We ran r2SCAN meta-GGA on RhZn2Al6 (P-62m) and found that its ε2 at 3 eV excluding the intraband (Drude) term is 21 and its ε2 at 5 eV excluding the intraband (Drude) term is 5.3.

We ran r2SCAN meta-GGA on tetragonal Y₂IrPt₃Ga₄ (No. 115) and found that its optical dielectric constant (real part, 633 nm) is -1.9 and its imaginary part of the dielectric function at 633 nm is 14.

When monoclinic Na₂MnRh₂S₆ (No. 12) is calculated with r2SCAN meta-GGA, the B/G is 1.81, the longitudinal wave velocity is 4.88 km/s, the vt is 2.75 km/s, the Debye velocity is 3.06 km/s, the ΘD is 342 K and the κL,min is 0.81 W/mK.

We ran r2SCAN+rVV10 on monoclinic La₆GeP₂Te₃ (No. 12) and found that its enthalpy of formation is -1.78 eV atom⁻¹.

When (NH4)2VOF4·H2O (P21/c) is calculated with r2SCAN+U+rVV10, the dNN(H–O) is 0.98 Å, the dNN(N–H) is 1.02 Å, the dNN(V–O) is 1.60 Å and the dNN(H–F) is 1.63 Å.

When tetragonal Ag₂AuGa (No. 123) is calculated with r2SCAN meta-GGA, the plasma frequency ωp is 8.18 eV, the square root of the mean-square Fermi velocity is 12.0 ×10⁵ m/s, the product of resistivity and mean free path is 9.06 ×10⁻¹⁶ Ω m², the plasma frequency along the direction where it is lowest is 7.73 eV, the maximum plasma frequency is 8.40 eV and the ρ0λ along the best axis is 8.66 ×10⁻¹⁶ Ω m².

When monoclinic YAgGe₂S₆ (No. 15) is calculated with r2SCAN meta-GGA, the mh* (18° from a) is 1.3 mₑ, the m*h,b is 3.2 mₑ and the hole effective mass mh* at 18° from the (001) normal is 3.5 mₑ.

When rhombohedral Ag₂PuI₆ (No. 146) is calculated with r2SCAN+rVV10, the cell volume per atom is 35.9 Å^3/atom.

When Cs2LiTaSe4 (Fddd) is calculated with r2SCAN+rVV10, the calculated energy band gap is 2.45 eV.

When tetragonal RaCuFeCmO₅ (No. 99) is calculated with r2SCAN+U, the cell volume per atom is 13.6 Å^3/atom.

We ran r2SCAN+U+rVV10 on KPbMnCl6 (C2/c) and found that its Mn atomic magnetic moment μ(Mn) is 3.77 μ_B.

We ran HSE06 hybrid DFT on orthorhombic Ba₅Cu₂S₆ (No. 55) and found that its calculated direct band gap is 1.96 eV and its calculated band gap in the presence of spin-orbit coupling is 1.96 eV.